DFT results

We ran ωB97M-V without VV10//ωB97X-D3(BJ) on gaseous SnH3(NEt2) (name: (diethylamido)trihydridotin) (remark: not checked against measurements) and found that its mean static electronic polarizability ⟨α⟩ is 14.9 Å^3.
We ran ωB97M-V without VV10//ωB97X-D3(BJ) on gaseous TaOBr (name: bromooxotantalum) (remark: not checked against measurements; a ground state's spin is unsure) and found that its mean static electronic polarizability ⟨α⟩ is 11.9 Å^3.
We ran ωB97M-V without VV10//ωB97X-D3(BJ) on gaseous MgEt(OH) (name: ethyl(hydroxo)magnesium) (remark: not checked against measurements) and found that its mean static electronic polarizability ⟨α⟩ is 8.29 Å^3.
When gaseous SnCl2I (name: dichloroiodotin) is calculated with ωB97M-V without VV10//ωB97X-D3(BJ) (remark: not checked against measurements), the mean static electronic polarizability ⟨α⟩ is 16.1 Å^3.
When gaseous YCl2(NCO) (name: dichloro(isocyanato)yttrium) is calculated with ωB97M-V without VV10//ωB97X-D3(BJ) (remark: not checked against measurements), the mean static electronic polarizability ⟨α⟩ is 13.0 Å^3.
We ran ωB97M-V without VV10//ωB97X-D3(BJ) on gaseous AsH(vinyl) (name: hydrido(vinyl)arsenic) (remark: not checked against measurements) and found that its mean static electronic polarizability ⟨α⟩ is 9.00 Å^3.
We ran ωB97M-V without VV10//ωB97X-D3(BJ) on gaseous GaCl2(NH2) (name: amidodichlorogallium) (remark: not checked against measurements) and found that its mean static electronic polarizability ⟨α⟩ is 9.50 Å^3.
We ran ωB97M-V without VV10//ωB97X-D3(BJ) on gaseous Rh(NMe2) (name: (dimethylamido)rhodium) (remark: not checked against measurements) and found that its mean static electronic polarizability ⟨α⟩ is 11.7 Å^3.
We ran ωB97M-V without VV10//ωB97X-D3(BJ) on gaseous Ru(EtCp)Et(CO) (name: carbonyl(ethyl)(ethylcyclopentadienyl)ruthenium) (remark: not checked against measurements) and found that its mean static electronic polarizability ⟨α⟩ is 22.1 Å^3.
We ran ωB97M-V without VV10//ωB97X-D3(BJ) on gaseous In(dmp) (name: (3-dimethylaminopropyl)indium) (remark: not checked against measurements) and found that its mean static electronic polarizability ⟨α⟩ is 18.6 Å^3.
When gaseous Ir(allyl)(CO) (name: (allyl)(carbonyl)iridium) is calculated with ωB97M-V without VV10//ωB97X-D3(BJ) (remark: not checked against measurements), the mean static electronic polarizability ⟨α⟩ is 13.4 Å^3.
When gaseous RuCp(CO)2 (name: dicarbonyl(cyclopentadienyl)ruthenium) is calculated with ωB97M-V without VV10//ωB97X-D3(BJ) (remark: not checked against measurements), the mean static electronic polarizability ⟨α⟩ is 17.5 Å^3.
When gaseous InHF (name: fluorohydridoindium) is calculated with ωB97M-V without VV10//ωB97X-D3(BJ) (remark: not checked against measurements), the mean static electronic polarizability ⟨α⟩ is 6.34 Å^3.
When gaseous MoOF (name: fluorooxomolybdenum) is calculated with ωB97M-V without VV10//ωB97X-D3(BJ) (remark: not checked against measurements), the mean static electronic polarizability ⟨α⟩ is 7.14 Å^3.
We ran ωB97M-V without VV10//ωB97X-D3(BJ) on gaseous SiBr3 (name: tribromosilyl radical) (remark: not checked against measurements) and found that its mean static electronic polarizability ⟨α⟩ is 14.0 Å^3.
We ran ωB97M-V without VV10//ωB97X-D3(BJ) on gaseous FeH2 (name: iron dihydride) (remark: not checked against measurements) and found that its mean static electronic polarizability ⟨α⟩ is 5.07 Å^3.
When gaseous GeI4 (name: germanium tetraiodide) is calculated with ωB97M-V without VV10//ωB97X-D3(BJ) (remark: not checked against measurements), the mean static electronic polarizability ⟨α⟩ is 25.9 Å^3.
When gaseous WO(NH2) (name: amidooxotungsten) is calculated with ωB97M-V without VV10//ωB97X-D3(BJ) (remark: not checked against measurements), the mean static electronic polarizability ⟨α⟩ is 8.68 Å^3.
When gaseous InMe2(O2CH) (name: (formato)dimethylindium) is calculated with ωB97M-V without VV10//ωB97X-D3(BJ) (remark: not checked against measurements), the mean static electronic polarizability ⟨α⟩ is 11.6 Å^3.
When gaseous Cu(CO) (name: carbonylcopper) is calculated with ωB97M-V without VV10//ωB97X-D3(BJ) (remark: not checked against measurements), the mean static electronic polarizability ⟨α⟩ is 11.2 Å^3.
When gaseous SeEtF (name: ethylfluoroselenium) is calculated with ωB97M-V without VV10//ωB97X-D3(BJ) (remark: not checked against measurements), the mean static electronic polarizability ⟨α⟩ is 8.16 Å^3.
When gaseous ReO2F2 (name: difluorodioxorhenium) is calculated with ωB97M-V without VV10//ωB97X-D3(BJ) (remark: not checked against measurements), the mean static electronic polarizability ⟨α⟩ is 6.39 Å^3.
When gaseous InMe2(SH) (name: dimethyl(sulfanyl)indium) is calculated with ωB97M-V without VV10//ωB97X-D3(BJ) (remark: not checked against measurements), the mean static electronic polarizability ⟨α⟩ is 13.0 Å^3.
When gaseous SeH(NH2) (name: amidohydridoselenium) is calculated with ωB97M-V without VV10//ωB97X-D3(BJ) (remark: not checked against measurements), the mean static electronic polarizability ⟨α⟩ is 5.91 Å^3.
When gaseous MoOCl2 (name: dichlorooxomolybdenum) is calculated with ωB97M-V without VV10//ωB97X-D3(BJ) (remark: not checked against measurements), the mean static electronic polarizability ⟨α⟩ is 10.3 Å^3.
We ran ωB97M-V without VV10//ωB97X-D3(BJ) on gaseous SiH(NiPr2) (name: (diisopropylamido)hydridosilicon) (remark: not checked against measurements) and found that its mean static electronic polarizability ⟨α⟩ is 17.3 Å^3.
When gaseous CrO2I2 (name: diiododioxochromium) is calculated with ωB97M-V without VV10//ωB97X-D3(BJ) (remark: not checked against measurements), the mean static electronic polarizability ⟨α⟩ is 16.9 Å^3.
When gaseous GaH3(OH2) (name: aquatrihydridogallium) is calculated with ωB97M-V without VV10//ωB97X-D3(BJ) (remark: not checked against measurements), the mean static electronic polarizability ⟨α⟩ is 6.37 Å^3.
We ran ωB97M-V without VV10//ωB97X-D3(BJ) on gaseous Mo(tBu)F5 (name: (tert-butyl)pentafluoromolybdenum) (remark: not checked against measurements) and found that its mean static electronic polarizability ⟨α⟩ is 15.0 Å^3.
We ran ωB97M-V without VV10//ωB97X-D3(BJ) on gaseous Ru(PhEt) (name: (ethylbenzene)ruthenium) (remark: not checked against measurements) and found that its mean static electronic polarizability ⟨α⟩ is 18.8 Å^3.
When gaseous AsCl2(NEtMe) (name: dichloro(ethylmethylamino)arsine) is calculated with ωB97M-V without VV10//ωB97X-D3(BJ) (remark: not checked against measurements), the mean static electronic polarizability ⟨α⟩ is 16.0 Å^3.
We ran ωB97M-V without VV10//ωB97X-D3(BJ) on gaseous InMeF(dmp) (name: (3-dimethylaminopropyl)fluoro(methyl)indium) (remark: not checked against measurements) and found that its mean static electronic polarizability ⟨α⟩ is 17.3 Å^3.